Simulation summary

formula & symmetry & system & functional & remark & result \\
\hline
Nb & Im-3m & H substituting for Nb in an off-center position & GGA-PBEsol & not checked against measurements & ΔE$_{f}$ relative to the most stable H site 2.50 eV \\
(0001)-oriented β-Si$_{3}$N$_{4}$ with surface concentrations of 6.0 × 10¹⁴ NH$_{2}$/cm² and 6.0 × 10¹⁴ NH/cm² & - & Cl atom (bonded to Si; Cl-Si 2.28 Å; one of 2 alike) of intact adsorbed Si2Cl6, coverage 0.67 per nm² & r2SCAN ΔSCF on r2SCAN+rVV10 geometries & not checked against measurements & ΔBE(Cl 2p3/2) vs. Cl bonded to Si in Si$_{2}$Cl$_{6}$(g) -4.13 eV; ΔBE_initial(Cl 2p3/2) vs. Cl bonded to Si in Si$_{2}$Cl$_{6}$(g) -2.85 eV; final-state effect on the Cl 2p3/2 core-electron binding energy shift from Cl bonded to Si in gaseous Si$_{2}$Cl$_{6}$ -1.28 eV \\
amorphous HfO$_{2}$ with 6.7×10¹⁴ OH/cm² & - & reaction O-H* + Hf(NEtMe)4 → O-Hf(NEtMe)3* + HNEtMe (Hf(NEtMe)4 = tetrakis(ethylmethylamido)hafnium) at a full inhibitor layer of butanethiol (bound by BuSH + OH* → C4H9S* + H2O; 3.3 per nm²), 1.19 nm² cell & HSE06-D3(BJ)//r2SCAN+rVV10 & not checked against measurements; a surface atom is drawn up, over an unknown barrier; one patch of a glass that a learned potential made & final-state energy with products adsorbed, relative to reactants at infinite separation -0.60 eV \\
bare TiN(100) surface & - & reaction Mo(NtBu)2(NMe2)2 → Mo(NtBu)2(NMe2)* + NMe2* (Mo(NtBu)2(NMe2)2 = bis(tert-butylimido)bis(dimethylamido)molybdenum) at a full inhibitor layer of pyridine (bound by pyridine → C5H4N* + ½ H2; 4.5 per nm²), less one molecule per cell,, 1.78 nm² cell, gas at 10 Pa & transition-state theory on optB88-vdW//r2SCAN+rVV10 & not checked against measurements; a product has no bond to the surface, and might desorb; from a constrained structure, not a true saddle; with estimated vibrations & log10 of the reverse rate constant in s⁻¹ at 250 °C 10.4 \\
Si–Tl pair (neutral atoms, isolated) & - & lowest electronic state found, relative to the separate atoms & scalar-relativistic PBE0 & not checked against measurements & V(r = 0.6 Å) 930.0 eV; V(r = 0.7 Å) 560.1 eV; V(r = 0.8 Å) 347.9 eV; V(r = 0.9 Å) 217.1 eV \\
Ge–Cd pair (neutral atoms, isolated) & - & lowest electronic state found, positive if the Cd end is positive & scalar-relativistic r2SCAN & - & dipole moment at a separation of 2.4 Å 2.28 D \\
amorphous MgSiO3 & - & reaction Si-O + H2O → Si-OH + H-O of one molecule with one Si-O bond, at one 1.55 Å bond picked for a low transition state, with the attacked Si bonded to 4 O, and the leaving O to 1 Si and 1 Mg at an angle of 151° to the bond, before the molecule comes & r2SCAN+rVV10 & a learned potential made the glass & partial charge of the attacked silicon from Bader analysis 3.22 e; Bader charge of the leaving oxygen -1.61 e \\
HfZrO4 & Cmmm & interstitial Ta & r2SCAN meta-GGA & - & minimum Ta–O interatomic distance in charge state -2 2.19 Å; minimum Ta–O interatomic distance in charge state -3 2.19 Å \\
CO-precovered Rh(111) (9.9 CO per nm²) with adsorbed CHOH & - & 1.01 nm² cell & optB88-vdW//rev-vdW-DF2 & the same calculation in rev-vdW-DF2 missed its lab check on clean surfaces & formation energy (gas-phase references: CH$_{4}$, H$_{2}$O, H$_{2}$) 1.33 eV; change in adsorption energy relative to the clean surface (positive = weaker binding) 0.12 eV \\
interstitial O in a stack of monoclinic HfO2(010) between Mo(110) electrodes with 5.6 more O per nm² & - & 1.5 Å from the electrode's outer plane at interface 2, 9.4×10¹³ per cm² & GGA-PBEsol & one site in one model; not checked against measurements & formation energy at the Fermi energy of the electrode, using the O$_{2}$ molecule as the chemical potential reference -3.92 eV \\
SiOC(CH$_{3}$)(CHC(CH$_{3}$)(O))* on Cu(111) & - & - & rev-vdW-DF2 & this method missed its lab check; some starts fell apart, so it may be short-lived & reaction energy of formation from gaseous CH$_{4}$, H$_{2}$O, SiH$_{4}$ and H$_{2}$ 4.76 eV \\
the reaction H2* + Cl* → HCl* + H* on Ir(111) & - & - & harmonic transition-state theory on RPBE//rev-vdW-DF2 & only an estimate, as no saddle converged & common logarithm of the rate constant of the forward reaction in s⁻¹ per site, at 200 °C and unit coverages 6.7; common logarithm of the rate constant of the forward reaction in s⁻¹ per site, at 300 °C and unit coverages 7.3; common logarithm of the rate constant of the forward reaction in s⁻¹ per site, at 400 °C and unit coverages 7.6; lg(k$_{rev}$/s⁻¹) at 300 °C, site-normalised, unit coverages 10.9 \\
reaction NiCp2(g) + 1/3 Si3H8(g) → NiSi(s) + 2 CpH(g) + 1/3 H2(g) & - & - & optB88-vdW//rev-vdW-DF2 & this method missed its lab check, putting depositions too far uphill & ΔE$_{rxn}$ (electronic) -2.02 eV; thermodynamic driving force as ΔG of reaction at 200 °C, each gas at 1 bar -2.48 eV; thermodynamic driving force as ΔG of reaction at 300 °C, each gas at 1 bar -2.59 eV; thermodynamic driving force as ΔG of reaction at 400 °C, each gas at 1 bar -2.70 eV \\
gaseous Ge(OMe) & - & name: methoxogermanium & ωB97X-D3(BJ) & - & Hirshfeld charge q(Ge) 0.20 e; Hirshfeld charge of the OMe group -0.20 e; Hirshfeld ρ$_{s}$(Ge) 0.91; Hirshfeld spin population on the methoxy ligand 0.09 \\
dissociative attachment process e + MoHCl$_{2}$ → Cl⁻ + MoHCl in the gas phase & - & - & ωB97M-V//ωB97X-D3(BJ) & not checked against measurements & 0 K thermochemical limit for the reaction 0.35 eV \\
the reaction CCCCHO* → CCCCO* + H* on Ru(10-11) & - & - & optB88-vdW//rev-vdW-DF2 & the same calculation in rev-vdW-DF2 missed its lab check & E$_{TS}$ − E$_{IS}$, with the adsorbed reactant as initial state 0.87 eV \\